DFT results

At the HSE06 level, ordered Cd0.875Zn0.125Te [#216] shows a calculated band gap of 1.61 eV.

At the r2SCAN+rVV10 level, Ca2Ni3O8 (calcium nickel oxide) [#12] shows a volume of 10.9 Å³ per atom.

According to r2SCAN, MgAs2 [I4122] has a formation energy of -0.43 eV per atom.

At the r2SCAN, from the elastic constants level, ordered Ga0.25Al0.75N [#6] shows a longitudinal sound speed of a polycrystal of 9.68 km/s, a shear sound speed of a polycrystal of 5.62 km/s and a Debye temperature from the elastic constants of 843 K.

At the G₀W₀@HSE06 level, Pr2SnSi2Se8 [Cc] (remark: 4f levels left out) shows a least direct gap by G0W0 from HSE06 of 3.00 eV and an excess of the least direct gap over the band gap by G0W0 from HSE06 of 0.05 eV.

At the r2SCAN level, the La-Cu-Al compound LaCu4Al [#65] shows a magnetic moment of 0.00 μB per atom.

According to HSE06, wurtz-kesterite Cu2ZnSiS4 has a calculated least direct gap of 3.06 eV. Measurements on Cu2ZnSiS4 (wurtz-stannite, Pmn21) find a smallest direct gap of 3.39 eV (single crystal, E perpendicular to c, extrapolated to 0 K, piezoreflectance).

At the r2SCAN level, the Fe-Co-Ga compound FeCo6Ga5 [#65] shows a bulk modulus of 181 GPa.